First-principles data

When interstitial O near the interface of monoclinic HfO2(001) on amorphous SiO2 (0.1 Å into the amorphous SiO2 from interface 2, bonded to 2 Si at charge 0, bonded to 2 Si at charge -2) is calculated with HISS (remark: one site in one model; shallow levels aren't counted; includes a wider rearrangement of the stack; the defect moves or rebonds away from this site; its depth differs with its charge), the equilibrium defect charge state for EF at the monoclinic HfO2 VBM is 0.00 e and the lowest-energy charge state with EF at the CBM of monoclinic HfO2 is -2 e.